[r²SCAN] MnSn4Te5 (I4, #79), point defect V(Te)^{×} (next to 1 Mn and 5 Sn), 30-atom cell (remark: not the ground state; doubtful: the moment doesn't fit the electron count, so bands are partly filled on this k-mesh): net spin magnetic moment per cell = 12.88 μB, maximum atom-resolved spin moment = 4.336 μB
[r²SCAN+D3(BJ)] Ga5Al2As4Sb3 (P1), neutral Sb-on-Al antisite (next to 3 As and 1 Sb), 42-atom cell (remark: doubtful): net spin magnetic moment per cell = 0.222 μB, maximum atom-resolved spin moment = 0.036 μB
[PBEsol] CdHgGeSe4 (I-4, #82), point defect V(Hg)^{×}, 35-atom cell: net spin magnetic moment per cell = 2 μB, maximum atom-resolved spin moment = 0.184 μB
[HSE06] rock-salt CdS (Fm-3m), V substituting for Cd, 3.7% V: net spin magnetic moment per cell = 3 μB, maximum atom-resolved spin moment = 2.661 μB